Crystal; Space group; Method; Remark; B_0 [GPa]; measured
Cu₄AlGa₂BS₈; C2; PET-OMAD-S (machine-learned potential); -; 90; -
AgCuNiSn; Ama2; GGA-PBEsol; -; 133; -
Hf₄TaN₄; I4/m; GGA-PBEsol; -; 263; -
TiMoW₄PtAl; Pm; MACE-MPA-0 (machine-learned potential); -; 279; -
ZrS₂I₂; C2/m; rVV10; -; 19; -
BaScAgS₂Se; Cmcm; GGA-PBEsol; -; 55; -
Ga₃Al₅PAs₇; Pm; GGA-PBEsol; -; 73; -
TiWCo₅RuAl₄; Pmmm; PET-OMat-S (machine-learned potential); -; 179; -
Ta₂MoWIr₆Co₆; Imm2; MACE-MPA-0 (machine-learned potential); -; 296; -
Ge₄C; R3̄m; PET-MAD-S 1.6 (machine-learned potential); -; 85; -
Nb3V3Pt2; R32; GGA-PBEsol; -; 227; -
Ca₂Rh₂Fe₂AsP₃; C2; SevenNet-l3i5 (machine-learned potential); -; 126; -
Nb₂TiVO₈; Imm2; PET-OMat-S (machine-learned potential); -; 169; -
RuCo₄Cu₉; P6̄m2; MACE-MPA-0 (machine-learned potential); -; 158; -
AuAg₄; R3̄m; EAM (force field); -; 110; -
Mg₂HgZnS₄; I4̄2m; GGA-PBEsol; -; 63; -
Mg₄TiPt₅; P4/mmm; PET-OMAD-S (machine-learned potential); -; 132; -
La3Rh2NiSn3; P-62m; PET-OMat-S (machine-learned potential); -; 88; -
Y₂VAsO₈; I4̄m2; PET-OMAD-S (machine-learned potential); -; 133; -
Ba₂SrTaO₆; C2/m; SevenNet-0 (machine-learned potential); -; 85; -
ordered Zn₀.₂₅Hg₀.₇₅S; P6₃mc; MACE-MPA-0 (machine-learned potential); -; 52; -
Pb3Cd2S5; C2/m; PET-MAD-S 1.6+D3(BJ) (machine-learned potential); -; 63; -
Ca₄H₃F₅; P4̄3m; GGA-PBEsol; -; 70; -
AuCrTe2; R-3m; GGA-PBEsol; -; 51; -
Ga₄SiGeSe₂; I4̄; GGA-PBEsol; -; 61; -
Fe₂Pd₈Al; C2/m; GGA-PBEsol; -; 191; -
Cu₁₂AlAg₃; Immm; EAM (force field); doubtful: it relaxed to a cell whose proportions differ from the given one's by over 8%; 118; -
silver gallium sulfide (AgGaS₂); P3m1; HSE; -; 78; AgGaS2 (chalcopyrite, I-42d): bulk modulus 60 GPa
MgRuGa; Amm2; GGA-PBEsol; -; 134; -
Sc₂Co₃Al; P6₃/mmc; MACE-MPA-0 (machine-learned potential); -; 119; -
Ge₃ZnO₄; Pm; rVV10; -; 29; -
YSc5Ga2O2; Amm2; MACE-MPA-0 (machine-learned potential); -; 92; -